First-principles data

Calculations on MoSI (P21/m) with r²SCAN yield a D_calc of 5.18 g/cm3, a signed distance to the hull of all other phases (positive above) of 177 meV atom⁻¹ and an atomization energy per atom of 3.83 eV/atom.
With r²SCAN, we obtain for Ir3FeMn4 (P4/mmm) a volume of 14 A^3/atom.
Calculations on CrTbO3 (Pnma) with r²SCAN+U yield a D_calc of 7.81 g/cm3 and a signed distance to the hull of all other phases (positive above) of -79 meV atom⁻¹.
With PBE, we obtain for Ti2LiCl6 (Fdd2) a volume of 22 A^3/atom.